Calculated properties

crystal & method & result \\
\hline
CHA-type AlPO4 with Mg and a proton & PBE-D4 & E$_{b}$(NH$_{3}$) 170 kJ mol⁻¹; E$_{b}$(H$_{2}$O) 102 kJ mol⁻¹; E$_{b}$(PH$_{3}$) 73.7 kJ mol⁻¹; maximum free sphere diameter D$_{f}$ 3.4 angstrom \\
proton form of magnesium-substituted AlAsO$_{4}$ of framework type ATO & the DFT code (rVV10) & E$_{b}$(NH$_{3}$) 119 kJ mol⁻¹; E$_{b}$(PH$_{3}$) 53.6 kJ mol⁻¹; ρ 2.60 g/cm^3; maximum free sphere diameter D$_{f}$ 4.1 angstrom \\
proton form of cadmium-substituted GaPO$_{4}$ of framework type ATO & r2SCAN-D4 & E$_{b}$(NH$_{3}$) 120 kJ mol⁻¹; E$_{b}$(H$_{2}$O) 80.5 kJ mol⁻¹; ρ 3.08 g/cm^3 \\